[hybrid DFT (HSE06)] O vacancy with added NH near the interface of amorphous Al2O3 on amorphous SiO2, 1.2 Å into the amorphous Al2O3 from interface 1 (remark: one site in one model; a nearby site is lower; a lower state of another sort isn't counted; includes a wider rearrangement of the stack; a lower structure may be missing; the passivant doesn't stay bonded at the defect; not checked against measurements): free-radical NH binding energy (positive for binding), total charge +2 unchanged = 2.09 eV